Computed values

Crystal	Space group	Case	Method	Result	measured
Ga4Se3S	P3m1	-	PET-OMat-S+D3(BJ) (machine-learned potential)	average volume per atom 23.8 Å³/atom	-
WNb	Cmmm	fixed WMo cell	MACE-MPA-0 (machine-learned potential)	Hill-averaged shear modulus GH 114.7 GPa; E_Hill 317.6 GPa; Poisson's ratio (Voigt–Reuss–Hill average) 0.385; longitudinal wave velocity of the polycrystalline aggregate 6.494 km s⁻¹; transverse sound velocity vt of the polycrystalline aggregate 2.813 km s⁻¹; Debye temperature ΘD from the average sound velocity 376.6 K	-
strontium lanthanum gallate	I4mm	biaxially strained by +1.5% in the (110) plane	PBEsol	unit-cell parameter a 3.846 angstrom; lattice parameter c 12.67 angstrom; volumetric mass density 6.386 g/cm3; average nearest-neighbor distance ⟨dNN⟩ 2.123 angstrom; minimum first-shell distance around La 2.404 angstrom; maximum first-shell bond length around lanthanum 2.774 angstrom	unstrained SrLaGaO4 (K2NiF4 type, I4/mmm): density 6.388 g/cm³
Ni4GeSi	Pmn21	+2% strain along the [010] axis, no transverse cell relaxation	PBEsol	near-Fermi-level density of states (DOS, window half-width ≈ 0.4 eV) 0.433 states/eV per atom; E_strained − E_unstrained 2.842 meV per atom; uniaxial stress (tension positive) 3.876 GPa	-